Simulation summary

compound	symmetry	case	functional	remark	result
Al$_5$W	No. 182	ideal stoichiometry	PBEsol + transition-state theory with r2SCAN vibrations	the same calculation in r2SCAN missed its lab check on diffusion in compounds; a lower path may exist	Arrhenius activation energy at 300 °C of the net-transport (not tracer) diffusivity of whole formula units (along c) 4.96 eV; log10 of the net-transport (not tracer) diffusivity of whole formula units in cm²/s at 100 °C (along c) -65.7; log10 of the net-transport (not tracer) diffusivity of whole formula units in cm²/s at 300 °C (along c) -42.3; log10 of the net-transport (not tracer) diffusivity of whole formula units in cm²/s at 400 °C (along c) -35.9
4H-SiC	P63mc	Co on Si's site, 4H polytype, charge 0, spin 1/2, on the hexagonal site of Si, about Cs symmetry, nucleus: Co with 4 C at 1.92 to 1.96 Å, part of the defect and with the most spin	PBEsol on HSE06 geometries	not checked against measurements; may be spin-contaminated	quadrupole coupling eQVzz/h of ⁵⁹Co -96.8 MHz
cyclo[C(CH3)(NCH3)N(CH3)Si] adsorbed on Ir(111)	-	-	rev-vdW-DF2	-	Si-N bond length within the adsorbate 1.71 Å
Al(CH$_3$)ClI/θ-CuAl$_2$(001) (Al-terminated)	-	-	detailed balance with unit sticking on rev-vdW-DF2	this method missed its lab check on binding energies	log10 of the desorption rate constant in s⁻¹ (200 °C) -1.0; log10 of the desorption rate constant in s⁻¹ (300 °C) 2.2; log10 of the desorption rate constant in s⁻¹ (400 °C) 4.4